DFT results

Formula, Theory, mh* (harmonic average over directions) [m_e]
CdI2-type O₂Pt, HISS+SOC, 2.033